Au6BBi2 [Fm-3m]
functional: TM
formation energy: 0.2 eV per atom

Sr2Cu3O5 [Immm], +1.5% shear strain between [010] and [001]
functional: r2SCAN meta-GGA
mean distance to the nearest neighbour: 2.077 Å
shortest distance from O to its first shell of neighbours: 1.921 Å
longest distance from O to its first shell of neighbours: 2.134 Å

intermetallic Nb2MoAl7Co [Cm, monoclinic]
functional: GGA-PBEsol
lowest optical phonon at the zone centre (negative if imaginary): 102.6 cm⁻¹

Sn6GeSi5 [P3m1, trigonal], (11-20) plane strained biaxially by +1.5%
functional: r2SCAN meta-GGA
volume: 28 Å³ per atom

NbTi2SSe5 [P3m1], +3% biaxial strain in the (0001) plane, other dimensions held
functional: vdW-DF-cx
remark: doubtful
density of states within about 0.2 eV of the Fermi level: 0.505 states/eV per atom

ZrNb5C4 [P3m1]
functional: r2SCAN meta-GGA
density: 7.276 g/cm³
mean distance to the nearest neighbour: 2.190 Å
lattice constant a: 3.193 Å
lattice constant c: 15.61 Å
mean distance from the Nb site to its first shell of neighbours: 2.222 Å

intermetallic CrMoIr2 [P2/m, monoclinic]
functional: GGA-PBEsol
density: 16.18 g/cm³
mean distance to the nearest neighbour: 2.594 Å
lattice constant a: 4.701 Å
lattice constant b: 2.709 Å
lattice constant c: 8.581 Å
β of the conventional cell: 90.14 °

Lu8O8H7F [R3m, rhombohedral], under an applied pressure of 15 GPa
functional: r2SCAN meta-GGA
volume: 11 Å³ per atom

ScBi3Sb2Te9 [P3m1, trigonal], uniaxial strain ∥ [11-20]: +1%
functional: SevenNet-l3i5+D3(BJ) (machine-learned potential)
volume: 32 Å³ per atom

K3Tl2AuO2Te [P-4m2, tetragonal]
functional: GGA-PBEsol
volume: 28 Å³ per atom

CuSnZn2O4 [P2/m]
functional: MACE-MPA-0 (machine-learned potential)
remark: without LO-TO splitting
highest zone-center phonon: 620 cm⁻¹

indium tin selenide In2SnSe3 [P2_1/m, monoclinic]
functional: r2SCAN+rVV10
density: 6.195 g/cm³
mean distance to the nearest neighbour: 2.869 Å
lattice constant a: 7.147 Å
lattice constant b: 4.150 Å
lattice constant c: 10.58 Å
β of the conventional cell: 90.26 °

lanthanum lutetium aluminum oxide LaLuAl2O6 [P4/mmm, tetragonal], under an applied pressure of 6 GPa
functional: TPSS
hole mass (harmonic mean over directions): 0.850 m_e

intermetallic Rb4ZrTiBi4 [I222, orthorhombic]
functional: GGA-PBEsol
elastic Debye temperature: 97.51 K

hafnium tantalum titanium oxide HfTaTi2O8 [C2/m, monoclinic]
functional: r2SCAN meta-GGA
shortest distance from O to its first shell of neighbours: 1.979 Å
longest distance from O to its first shell of neighbours: 2.070 Å

zirconium telluride Zr3Te2 [I4/mmm, tetragonal]
functional: r2SCAN+D3(BJ)
density of states within about 0.2 eV of the Fermi level: 0.418 states/eV per atom

FeNb2S6 [Cm], -1.6% uniaxial strain along [010]
functional: r2SCAN+D3(BJ)
calculated band gap: 1.2 eV

manganese nickel fluoride MnNiF6 [R-3, rhombohedral]
functional: GGA-PBEsol
bulk modulus: 37 GPa

Ga2B4N3As3 [Amm2]
functional: DFT-LDA
electron effective mass: 0.41 electron masses

zirconium nickel silicide ZrNiSi2 [Pmn2_1, orthorhombic]
functional: SevenNet-0 (machine-learned potential)
lowest optical phonon at the zone centre (negative if imaginary): 104.8 cm⁻¹

lithium strontium silver phosphide LiSr2AgP2 [Pmma, orthorhombic]
functional: GGA-PBEsol
volume: 22 Å³ per atom

intermetallic Pt10GaPb [Pmmm, orthorhombic]
functional: GGA-PBEsol
bulk modulus: 239 GPa

intermetallic CaLi2Ga [Fm-3m, cubic]
functional: TM
density of states within about 0.2 eV of the Fermi level: 0.696 states/eV per atom
mean Fermi velocity: 3.712 10⁵ m/s

FeC4O4 [Ibam, orthorhombic], uniaxial strain ∥ [100]: +2%
functional: HSE06 hybrid DFT
calculated band gap: 3.1 eV